DFT results

When interstitial Ag in diamond-cubic Ge (space group Fd-3m) (with the pure elements as reservoirs) is calculated with r²SCAN with HSE06 band edges (remark: an unsure finite-size correction; a lower state may be missing; not checked against measurements), the defect formation enthalpy with the Fermi energy at midgap is 2.44 eV and the equilibrium charge state for a mid-gap Fermi level is 1 e.
We ran ωB97M(2)//PBE0-D3(BJ) on the gas-phase reaction AgEt → AgH + C2H4 (remark: not checked against measurements) and found that its enthalpy of activation, ΔH‡, at T = 298 K for one step is 221.0 kJ mol⁻¹.